compound; case; functional; remark; result
MoS2 multilayer of 5 layers stacked AbA CaC AcA CaC AcA; sites lettered from the bottom, anions in capitals; rev-vdW-DF2; "not checked against measurements; this method probably binds layers somewhat too strongly"; interlayer E_bind (per interface) 22.74 meV/Å²
bilayer of H-MoSTe (S-Mo-Te from the bottom) on H-MoSTe (Te-Mo-S from the bottom) sliding from AbA BcB to AbA CaC stacking; sites lettered from the bottom, anions in capitals; DFT (LDA); "not checked against measurements; rough, as the gap is nearly or fully closed; the LDA lacks long-range dispersion"; interlayer binding energy per unit area 14.53 meV/Å²
5-layer WSe2 with AbA BcB CaC AcA CbC stacking; sites lettered from the bottom, anions in capitals; rev-vdW-DF2; "not checked against measurements; sensitive to the choice of valence shells"; interlayer E_bind (per interface) 22.63 meV/Å²
a 4-layer stack of GaS in AbbA BccB CbbC AccA stacking; sites lettered from the bottom, anions in capitals; DFT (LDA); "not checked against measurements; the LDA lacks long-range dispersion"; interlayer E_bind (per interface) 8.46 meV/Å²
antiparallel bilayer of H-WTe2 on PtS2 sliding from AbC AcA to AbC BaB stacking; sites lettered from the bottom, anions in capitals, strained to a common lattice; optB86b-vdW; "not checked against measurements; sensitive to the choice of valence shells"; "interlayer binding energy (in AbC AcA stacking) 25.76 meV/Å²; sliding barrier (out of AbC AcA stacking) 38.11 meV per unit cell; sliding barrier per area (out of AbC AcA stacking) 3.521 meV/Å²; interlayer sliding barrier, starting from the AbC BaB stacking 13.99 meV per unit cell; peak interlayer shear stress (out of AbC AcA stacking) 800 MPa"